According to hybrid DFT (HSE06), a Si dangling bond (backed by three O) with added OH near the interface of SiO2 on Si(001) (3.1 Å deep in a-SiO2, measured from interface 1) (remark: one site in one model; shallow levels aren't counted; a lower structure may be missing) has a stable charge across the gap of Si of 0.00 e.